First-principles data

| Formula | System | Theory | Remark | Formation energy at the metal gate Fermi level, chemical potentials from F₂ and O₂ molecules [eV] |
|---|---|---|---|---|
| fluorine on oxygen's site in a stack of monoclinic HfO₂(010) sandwiched between TiN(001) electrodes with 7.5 more oxygen atoms per nm² | in the m-HfO₂ dielectric, 10.0 Å from the terminating plane of the electrode at interface 1, first shell of 3 Hf, density per area 9.4×10¹³ cm⁻² | LAK | one site in one model; not checked against measurements | -0.21 |